DFT results

We ran r2SCAN on Zr$_{3}$GaCN (space group P$\bar{3}$m1) and found that its Zr 4d orbital occupancy per atom is 2.7, its mean energy of the filled zirconium 4d states measured from the Fermi level is -2.97 eV, its Ga 4s orbital occupancy per atom is 1.2, its mean energy of the filled gallium 4s states measured from the Fermi level is -5.91 eV, its Ga 4p orbital occupancy per atom is 2.2 and its mean energy of the filled gallium 4p states measured from the Fermi level is -2.07 eV.
When CuZnMo$_{2}$O$_{8}$ (space group P1) is calculated with r²SCAN+U, the O 2p orbital occupancy per atom is 4.9 and the DOS-weighted average of E − E$_{VBM}$ over occupied O 2p states is -2.57 eV.
We ran r2SCAN on MgRu$_{2}$Sb$_{2}$ (space group I4/mmm) and found that its Ru 4d orbital occupancy per atom is 7.7, its mean energy of the filled ruthenium 4d states measured from the Fermi level is -2.30 eV, its Sb 5s orbital occupancy per atom is 1.6, its mean energy of the filled antimony 5s states measured from the Fermi level is -10.41 eV, its Sb 5p orbital occupancy per atom is 3.4 and its mean energy of the filled antimony 5p states measured from the Fermi level is -4.30 eV.
We ran r2SCAN on SrPd$_{4}$SnP$_{2}$ (space group P4/mmm) and found that its Pd 4d orbital occupancy per atom is 9.3, its mean energy of the filled palladium 4d states measured from the Fermi level is -3.41 eV, its Sn 5s orbital occupancy per atom is 1.4, its mean energy of the filled tin 5s states measured from the Fermi level is -8.02 eV, its Sn 5p orbital occupancy per atom is 2.6 and its mean energy of the filled tin 5p states measured from the Fermi level is -3.68 eV.
We ran r2SCAN on CsCO2N6 (space group P21/c) and found that its N 2p orbital occupancy per atom is 2.9 and its DOS-weighted average of E − E$_{VBM}$ over occupied N 2p states is -4.38 eV.
When Pa3NpN7 (space group Cmcm) is calculated with r2SCAN, the Np 5f orbital occupancy per atom is 3.8, the DOS-weighted average of E − E$_{VBM}$ over occupied Np 5f states is -1.27 eV, the N 2p orbital occupancy per atom is 3.7 and the DOS-weighted average of E − E$_{VBM}$ over occupied N 2p states is -2.42 eV.
When Ra$_{4}$CmIr$_{3}$O$_{12}$ (space group C2/m) is calculated with r2SCAN, the Cm 6d PDOS per atom integrated over occupied states is 1.5, the Cm 6d band centre vs. E$_{F}$ (occupied states) is -4.21 eV, the Cm 5f PDOS per atom integrated over occupied states is 7.1, the Cm 5f band centre vs. E$_{F}$ (occupied states) is -1.71 eV, the Ir 5d orbital occupancy per atom is 6.6 and the mean energy of the filled iridium 5d states measured from the Fermi level is -4.19 eV.
When Ba3In2(AsO4)4 (space group P21/c) is calculated with r2SCAN, the Ba 5p orbital occupancy per atom is 5.9, the DOS-weighted average of E − E$_{VBM}$ over occupied Ba 5p states is -10.09 eV, the In 5s orbital occupancy per atom is 0.5, the DOS-weighted average of E − E$_{VBM}$ over occupied In 5s states is -5.21 eV, the In 5p orbital occupancy per atom is 0.7 and the DOS-weighted average of E − E$_{VBM}$ over occupied In 5p states is -3.62 eV.
When Ag2HPO4 (space group P3112) is calculated with r2SCAN, the O 2p orbital occupancy per atom is 5.1 and the DOS-weighted average of E − E$_{VBM}$ over occupied O 2p states is -4.18 eV.
When Hf$_{2}$Rh$_{3}$In (space group P4/mmm) is calculated with r2SCAN, the In 5p orbital occupancy per atom is 2.1 and the mean energy of the filled indium 5p states measured from the Fermi level is -4.03 eV.
We ran r²SCAN+rVV10 on LaAgTe$_{2}$ (space group P2$_{1}$/c) and found that its Ag 4d orbital occupancy per atom is 9.9, its DOS-weighted average of E − E$_{VBM}$ over occupied Ag 4d states is -3.79 eV, its La 5d orbital occupancy per atom is 1.9, its La 4f orbital occupancy per atom is 0.2, its DOS-weighted average of E − E$_{VBM}$ over occupied La 4f states is -1.09 eV and its Te 5s orbital occupancy per atom is 1.7.
We ran r2SCAN on VNiGa (space group P$\bar{6}$2m) and found that its Ga 4p orbital occupancy per atom is 2.6 and its mean energy of the filled gallium 4p states measured from the Fermi level is -3.82 eV.
When BaSr6Mg6 (space group Immm) is calculated with r2SCAN, the Ba 5p orbital occupancy per atom is 6.0 and the mean energy of the filled barium 5p states measured from the Fermi level is -14.74 eV.
We ran r2SCAN on TaP$_{2}$ (space group C2/m) and found that its Ta 5d orbital occupancy per atom is 4.1, its mean energy of the filled tantalum 5d states measured from the Fermi level is -3.26 eV, its P 3p orbital occupancy per atom is 3.5 and its mean energy of the filled phosphorus 3p states measured from the Fermi level is -3.70 eV.
We ran r2SCAN on ScHfCu$_{10}$ (space group Pmmm) and found that its Sc 3d orbital occupancy per atom is 1.8, its mean energy of the filled scandium 3d states measured from the Fermi level is -2.36 eV, its Hf 5d orbital occupancy per atom is 3.1, its mean energy of the filled hafnium 5d states measured from the Fermi level is -2.70 eV, its Cu 3d orbital occupancy per atom is 9.7 and its mean energy of the filled copper 3d states measured from the Fermi level is -3.32 eV.
When CaRh6Ge3Si (space group P-6m2) is calculated with r2SCAN, the Rh 4d orbital occupancy per atom is 8.4, the mean energy of the filled rhodium 4d states measured from the Fermi level is -2.66 eV, the Ge 4s orbital occupancy per atom is 1.4, the mean energy of the filled germanium 4s states measured from the Fermi level is -9.23 eV, the Ge 4p orbital occupancy per atom is 2.8 and the mean energy of the filled germanium 4p states measured from the Fermi level is -3.81 eV.
We ran r2SCAN on ZrPdZn2 (space group P21/m) and found that its Zr 4d orbital occupancy per atom is 3.3, its mean energy of the filled zirconium 4d states measured from the Fermi level is -1.99 eV, its Pd 4d orbital occupancy per atom is 9.4, its mean energy of the filled palladium 4d states measured from the Fermi level is -3.64 eV, its Zn 3d orbital occupancy per atom is 9.9 and its mean energy of the filled zinc 3d states measured from the Fermi level is -7.34 eV.
We ran r2SCAN on Na$_{3}$CeSn$_{2}$S$_{6}$ (space group C2/m) and found that its Ce 5d orbital occupancy per atom is 2.1, its Ce 4f orbital occupancy per atom is 1.0, its mean energy of the filled cerium 4f states measured from the Fermi level is -1.15 eV, its Sn 5s orbital occupancy per atom is 1.7, its mean energy of the filled tin 5s states measured from the Fermi level is -5.68 eV and its Sn 5p orbital occupancy per atom is 1.7.
When Rh$_{4}$Sn$_{3}$Ge (space group Pm) is calculated with r2SCAN, the Rh 4d orbital occupancy per atom is 8.5, the mean energy of the filled rhodium 4d states measured from the Fermi level is -2.47 eV, the Sn 5s orbital occupancy per atom is 1.4, the mean energy of the filled tin 5s states measured from the Fermi level is -7.68 eV, the Sn 5p orbital occupancy per atom is 2.4 and the mean energy of the filled tin 5p states measured from the Fermi level is -3.36 eV.
We ran r2SCAN on NiPd$_{2}$Se$_{4}$ (space group C2/m) and found that its Ni 3d orbital occupancy per atom is 8.8, its mean energy of the filled nickel 3d states measured from the Fermi level is -2.03 eV, its Pd 4d orbital occupancy per atom is 8.9, its mean energy of the filled palladium 4d states measured from the Fermi level is -3.57 eV, its Se 4p orbital occupancy per atom is 4.3 and its mean energy of the filled selenium 4p states measured from the Fermi level is -3.98 eV.
When Ti$_{4}$Ga$_{3}$ (space group P6$_{3}$/m) is calculated with r2SCAN, the Ti 3d orbital occupancy per atom is 3.0, the mean energy of the filled titanium 3d states measured from the Fermi level is -1.44 eV, the Ga 4s orbital occupancy per atom is 1.1, the mean energy of the filled gallium 4s states measured from the Fermi level is -6.88 eV, the Ga 4p orbital occupancy per atom is 2.4 and the mean energy of the filled gallium 4p states measured from the Fermi level is -3.13 eV.
When Be$_{2}$C (space group Fm$\bar{3}$m) is calculated with r2SCAN, the C 2p orbital occupancy per atom is 3.6 and the DOS-weighted average of E − E$_{VBM}$ over occupied C 2p states is -4.32 eV.
We ran r2SCAN on La$_{2}$Pd$_{2}$Ga$_{3}$ (space group C2/m) and found that its Ga 4s orbital occupancy per atom is 1.1, its mean energy of the filled gallium 4s states measured from the Fermi level is -6.44 eV, its Ga 4p orbital occupancy per atom is 2.0 and its mean energy of the filled gallium 4p states measured from the Fermi level is -2.68 eV.
We ran r²SCAN+U on K$_{2}$PuCl$_{5}$ (space group Pnma) and found that its K 3p orbital occupancy per atom is 6.0, its DOS-weighted average of E − E$_{VBM}$ over occupied K 3p states is -12.52 eV, its Pu 6d orbital occupancy per atom is 1.8, its Pu 5f orbital occupancy per atom is 5.2, its DOS-weighted average of E − E$_{VBM}$ over occupied Pu 5f states is -0.59 eV and its Cl 3p orbital occupancy per atom is 5.5.